gas-phase dissociation SbMe2(NHtBu)⁺ → SbMe2⁺ + NHtBu
functional: ωB97M-V//ωB97X-D3(BJ)
remark: not checked against measurements
dissociation energy at 0 K: 2.60 eV

[Ba(C₂H₇O₇P₂)(H₂O)₆]+ in water, dodecahedral, singlet, ligand bound by 2 phosphoryl O, protonated at alcohol O and phosphoryl O ×3; ligand, in any protonation state: 1-hydroxyethane-1,1-diphosphonate
functional: B3LYP-D4/C-PCM with no outer waters
shortest bond length from Ba to the ligand's phosphoryl O: 2.751 Å
longest ligand Ba–O(phosphoryl) bond distance: 2.779 Å
shortest Ba–Ow bond distance: 2.810 Å
largest Ba–Ow bond distance: 2.847 Å

amorphous indium-gallium oxide (1:2 In:Ga), O atom (bonded to 2 In and 1 Ga at 1.80 to 2.31 Å), quenched structure 8, no defects
functional: HSE06 on r²SCAN geometries
remark: such values missed their lab check; a learned potential made the glass
¹⁷O NMR quadrupolar coupling parameter C_Q: 5.04 MHz

bixbyite indium oxide, Ga-C pair (Ga_In–C_O), charge +3, spin 1/2, on the In site with 6 O at a mean 2.19 Å, about C1 symmetry, nucleus: In with 5 O at 2.08 to 2.19 Å, 4.11 Å from the atom with the most spin
functional: PBEsol on HSE06 geometries
remark: probably depends on the cell's size; the isotropic part lacks core polarization
A_iso(¹¹⁵In): 399 MHz
¹¹⁵In anisotropic HF coupling A_aniso (A∥ = A_iso + 2A_aniso): 4.53 MHz

clean (111) surface of iridium, band of the antisymmetric Ga-C stretch of CH3 bonded to Ga (one mode per cell) at the reacting site after the step GaMe3 → GaMe2* + Me*, cell area 1.0 nm²
functional: rev-vdW-DF2
remark: such values missed their lab check in r2SCAN+rVV10; the product may have lower forms
harmonic frequency: 513 cm^-1

bare hexagonal La2O3(0001), etch step *OH + *OH → *O + H2O(g) (H2O forming from OH and a neighbouring OH; once the site has reacted with 2 HCl), 1.20 nm² cell
functional: transition-state theory on HSE06-D3(BJ)//r²SCAN+rVV10
remark: not checked against measurements; other bonds change too; the initial surface may have a lower form; the products lie above the transition state
log (base 10) of the elementary rate constant for barrier crossing, in 1/s, at a temperature of 25 °C: -2.5
log (base 10) of the elementary rate constant for barrier crossing, in 1/s, at a temperature of 250 °C: 4.0
log (base 10) of the elementary rate constant for barrier crossing, in 1/s, at a temperature of 600 °C: 7.4

amorphous In-Ga-Zn oxide (In:Ga:Zn = 10:1:1), O atom (bonded to 4 In; 3.95 Å from the defect) at interstitial H (charge -1; as H on metal; nearest metals In at 1.9 Å, In at 2.2 Å, Ga at 2.9 Å, Zn at 2.9 Å and In at 3.1 Å)
functional: HSE06 on r²SCAN geometries
remark: such values missed their lab check; a learned potential made the glass; usually not the lowest form at this charge; the sign means little, as η is near 1
¹⁷O NMR quadrupolar coupling parameter C_Q: -1.06 MHz

the aqueous cleavage of the Si-O bond of Si(OH)F2-OSiH3 (a cluster model of SiO2) by water, 1 further explicit water, in pure water, associative path
functional: DLPNO-CCSD(T)/CBS//B3LYP-D4 plus ωB97M-V/SMD solvation
remark: this method missed its lab check
maximum Gibbs energy rise from the reactants or any minimum to a later transition state at 25 °C: 76.1 kJ mol⁻¹
base-10 logarithm of the per-bond Eyring rate (s⁻¹) in neat water at 25 °C: -0.5